First-principles data

a-(In2O3)0.639(SnO2)0.361 was studied in r2SCAN+rVV10 (remark: a learned potential made the glass), where its density equals 6.72 g/cm³. a-Si0.85Al0.09B0.06O0.558N0.911 was studied in r2SCAN+rVV10 (remark: a learned potential made the glass), where its density equals 2.827 g/cm³, its Young's modulus equals 179.838 GPa, its mean coordination of the cations equals 3.951, its mean bond length equals 1.704 Å and its formation energy equals -1.695 eV/atom. amorphous Al51Si49 oxynitride with 37% N was studied in r2SCAN+rVV10 (remark: a learned potential made the glass), where its density equals 2.94 g/cm³. Within r2SCAN+rVV10, a-As5Se19S76 (remark: a learned potential made the glass) is found to have a density of 2.573 g/cm³, a Young's modulus of 10.206 GPa, a mean coordination of 2.047, a mean bond length of 2.144 Å and a formation energy of 0.074 eV/atom. amorphous Al54B46 oxide was studied in r2SCAN+rVV10 (remark: a learned potential made the glass), where its density equals 2.58 g/cm³. a-Sb26Se37S37 was studied in r2SCAN+rVV10 (remark: a learned potential made the glass), where its density equals 4.23 g/cm³. Within r2SCAN+rVV10, amorphous Hf33Al29La25Zr13 oxide (remark: a learned potential made the glass) is found to have a density of 6.401 g/cm³, a Young's modulus of 110.979 GPa, a mean coordination of the cations of 5.829, a mean bond length of 2.159 Å and a formation energy of -3.594 eV/atom. a-(Ta2O5)0.379(WO3)0.469(GeO2)0.152 was studied in r2SCAN+rVV10 (remark: a learned potential made the glass), where its density equals 6.041 g/cm³, its Young's modulus equals 53.263 GPa, its mean coordination of the cations equals 5.199, its mean bond length equals 1.896 Å and its formation energy equals -2.585 eV/atom. Within r2SCAN+rVV10, a-(SnO2)0.63(Ga2O3)0.26(In2O3)0.11 (remark: a learned potential made the glass) is found to have a density of 6.228 g/cm³, a Young's modulus of 125.741 GPa, a mean coordination of the cations of 5.374, a mean bond length of 2.028 Å and a formation energy of -1.834 eV/atom. a-(Al2O3)0.439(ZrO2)0.561 was studied in r2SCAN+rVV10 (remark: a learned potential made the glass), where its density equals 4.255 g/cm³, its Young's modulus equals 144.168 GPa, its mean coordination of the cations equals 5.347, its mean bond length equals 1.962 Å and its formation energy equals -3.407 eV/atom. Within r2SCAN+rVV10, amorphous Al58B42 oxynitride with 30% N (remark: a learned potential made the glass) is found to have a density of 2.792 g/cm³, a Young's modulus of 150.238 GPa, a mean coordination of the cations of 3.907, a mean bond length of 1.705 Å and a formation energy of -2.343 eV/atom. a-(HfO2)0.568(SiO2)0.379(Al2O3)0.053 was studied in r2SCAN+rVV10 (remark: a learned potential made the glass), where its density equals 6.23 g/cm³.